DFT results

Q: What does r2SCAN ΔSCF on r2SCAN+rVV10 geometries give for a surface Ir atom (bonded to 9 Ir, and to F of the adsorbate; level with the adsorbate-free surface's top heavy atom; one of 3 alike) beside the adsorbed product of the step MoF6 → MoF5* + F* on pristine iridium (111) substrate (surface concentration Γ = 0.98 nm⁻²) (remark: its lab check passed, but had no case like this; the product may have lower forms)?
A: The Fermi-referenced Ir 4f7/2 XPS binding energy calibrated to a single measured peak is 60.70 eV, the binding energy offset of the iridium 4f7/2 photoemission peak from the substrate's own peak is -0.11 eV, the initial-state term of ΔEB(Ir 4f7/2) relative to the substrate line is -0.12 eV and the final-state relaxation term in BE(Ir 4f7/2) − BE(substrate Ir 4f7/2) is 0.01 eV.